1. Ni16La7 (space group No. 121): r2SCAN meta-GGA energy of formation -0.28 eV per atom
2. CaSrNF (space group No. 160): r2SCAN meta-GGA energy of formation -2.15 eV per atom
3. FeMnTi6 (space group No. 139): r2SCAN meta-GGA energy of formation -0.04 eV per atom
4. Rb2Ba3US6 (space group C2/m): r2SCAN+rVV10 energy of formation -2.02 eV per atom
5. Rh2Sr6NI3 (space group No. 12): r2SCAN+rVV10 energy of formation -0.99 eV per atom
6. La2Ni2I (space group P-6m2): r2SCAN+rVV10 energy of formation -0.77 eV per atom
7. Zn5Pt4Ba2 (space group No. 69): r2SCAN meta-GGA energy of formation -0.64 eV per atom
8. Y2Pd3PtAl2 (space group P3m1): r2SCAN meta-GGA energy of formation -1.05 eV per atom
9. AlPtNiZr (space group No. 216): r2SCAN meta-GGA energy of formation -0.84 eV per atom
10. AlGaLi2Te4 (space group No. 82): r2SCAN+rVV10 energy of formation -0.77 eV per atom
11. CrHf2Ge2 (space group No. 127): r2SCAN meta-GGA energy of formation -0.51 eV per atom
12. Au5Ag5Mg2 (space group No. 12): r2SCAN meta-GGA energy of formation -0.21 eV per atom
13. Li3LaY2Se6 (space group C2/m): r2SCAN meta-GGA energy of formation -1.96 eV per atom
14. CuF2·2H2O (space group C2/m): r2SCAN+rVV10 energy of formation -1.35 eV per atom [expt.: formation enthalpy = -274.5 kcal/mol for CuF2(H2O)2 (298 K)]
15. AlRhSc (space group No. 62): r2SCAN meta-GGA energy of formation -0.97 eV per atom
16. BaZrPd2Sb2 (space group P-3m1): r2SCAN+rVV10 energy of formation -0.98 eV per atom
17. AlFeV6 (space group No. 200): r2SCAN meta-GGA energy of formation -0.13 eV per atom
18. PrCeGeBr2 (space group No. 156): r2SCAN+rVV10 energy of formation -1.65 eV per atom
19. InScPb2S5 (space group No. 36): r2SCAN meta-GGA energy of formation -1.11 eV per atom
20. Zn2RhMg (space group No. 123): r2SCAN meta-GGA energy of formation -0.36 eV per atom
21. VHfBa2O6 (space group No. 139): r2SCAN+U energy of formation -3.30 eV per atom
22. ZrAcAsO2 (space group No. 63): r2SCAN meta-GGA energy of formation -2.93 eV per atom
23. Sn2Sc (space group No. 63): r2SCAN meta-GGA energy of formation -0.47 eV per atom
24. CuPtZrHf (space group No. 38): r2SCAN meta-GGA energy of formation -0.67 eV per atom